According to rev-vdW-DF2, 2H-MoSe₂ in P6₃/mmc has a formation enthalpy of -0.68 eV/atom. In experiments on it, the formation enthalpy is -234.4 kJ/mol (298 K, fluorine combustion calorimetry).